Calculated properties

r2SCAN+rVV10 predicts that a 4-atom Al cluster on bare WC(0001), ending in W (lowest flat-lying form) has a shortest Al-Al distance within the cluster of 2.54 Å, a shortest distance to a surface W atom of 2.55 Å, a net Hirshfeld spin moment on the cluster of 0.0 μB and an adhesion energy against the free cluster frozen in this shape (positive if bound) of 11.51 eV. r2SCAN+rVV10 gives aluminum cluster containing 4 atoms, supported on copper(111) (lowest flat-lying form) a shortest Al-Al distance within the cluster of 2.67 Å, a shortest distance to a surface Cu atom of 2.39 Å, a net Bader charge on the cluster of 2.52 e, a net Hirshfeld spin moment on the cluster of 0.0 μB and an adhesion energy against the free cluster frozen in this shape (positive if bound) of 8.29 eV. r2SCAN+rVV10 predicts that a 5-atom Al cluster on bare MgO(100) (lowest flat-lying form) has a shortest Al-Al distance within the cluster of 2.71 Å, a shortest distance to a surface O atom of 1.96 Å, a net Bader charge on the cluster of 0.51 e, a net Hirshfeld spin moment on the cluster of 0.6 μB and an adhesion energy against the free cluster frozen in this shape (positive if bound) of 4.77 eV. PBEsol gives a 6-atom Al cluster on bare θ-TaN(0001), ending in Ta (lowest flat-lying form) a shortest Al-Al distance within the cluster of 2.67 Å, a shortest distance to a surface Ta atom of 2.71 Å, a net Bader charge on the cluster of 0.16 e, a net Hirshfeld spin moment on the cluster of 0.0 μB and an adhesion energy against the free cluster frozen in this shape (positive if bound) of 16.75 eV. r2SCAN+rVV10 predicts that Al_3/InP(110) (clean surface) (lowest heaped or upright form) has a shortest Al-Al distance within the cluster of 2.54 Å, a shortest distance to a surface P atom of 2.42 Å, a net Bader charge on the cluster of 1.64 e, a net Hirshfeld spin moment on the cluster of 0.6 μB and an adhesion energy against the free cluster frozen in this shape (positive if bound) of 3.67 eV. PBEsol predicts that aluminum cluster containing 3 atoms, supported on rhodium(111) (lowest flat-lying form) has a shortest Al-Al distance within the cluster of 2.79 Å, a shortest distance to a surface Rh atom of 2.40 Å, a net Bader charge on the cluster of 3.49 e, a net Hirshfeld spin moment on the cluster of 0.0 μB and an adhesion energy against the free cluster frozen in this shape (positive if bound) of 10.64 eV. r2SCAN+rVV10 predicts that Al_4/NH-TiN(111) (full NH layer on the next N sites) (lowest heaped or upright form) (remark: an idealized termination) has a shortest Al-Al distance within the cluster of 2.64 Å, a shortest distance to a surface N atom of 1.91 Å, a net Bader charge on the cluster of 4.50 e, a net Hirshfeld spin moment on the cluster of 0.7 μB and an adhesion energy against the free cluster frozen in this shape (positive if bound) of 7.34 eV. r2SCAN+rVV10 predicts that aluminum cluster containing 4 atoms, supported on iridium(111) (lowest flat-lying form) has a shortest Al-Al distance within the cluster of 2.74 Å, a shortest distance to a surface Ir atom of 2.45 Å, a net Bader charge on the cluster of 5.50 e, a net Hirshfeld spin moment on the cluster of 0.0 μB and an adhesion energy against the free cluster frozen in this shape (positive if bound) of 14.07 eV. r2SCAN+rVV10 gives adsorbed Al cluster of size n = 6 on an isolated MoS2 monolayer with a 1/16 fraction of S vacancies in its top S plane (lowest heaped or upright form) a shortest Al-Al distance within the cluster of 2.54 Å, a shortest distance to a surface S atom of 2.35 Å, a net Bader charge on the cluster of 2.72 e, a net Hirshfeld spin moment on the cluster of 0.0 μB and an adhesion energy against the free cluster frozen in this shape (positive if bound) of 5.56 eV. r2SCAN+rVV10 predicts that Al_2/α-Al2O3(0001) (clean surface) (lowest heaped or upright form) has a shortest Al-Al distance within the cluster of 2.60 Å, a shortest distance to a surface O atom of 1.86 Å, a net Bader charge on the cluster of 1.22 e, a net Hirshfeld spin moment on the cluster of 0.0 μB and an adhesion energy against the free cluster frozen in this shape (positive if bound) of 3.89 eV. r2SCAN+rVV10 predicts that a 3-atom Al cluster on monolayer WSe2 (lowest flat-lying form) has a shortest Al-Al distance within the cluster of 2.63 Å, a shortest distance to a surface Se atom of 2.61 Å, a net Bader charge on the cluster of 0.83 e, a net Hirshfeld spin moment on the cluster of 0.7 μB and an adhesion energy against the free cluster frozen in this shape (positive if bound) of 1.10 eV. r2SCAN+rVV10 gives a 6-atom Al cluster on Ru(0001), with a full layer of H in fcc hollows (lowest flat-lying form) a shortest Al-Al distance within the cluster of 2.63 Å, a shortest distance to a surface H atom of 2.00 Å, a net Hirshfeld spin moment on the cluster of 0.0 μB and an adhesion energy against the free cluster frozen in this shape (positive if bound) of 10.27 eV.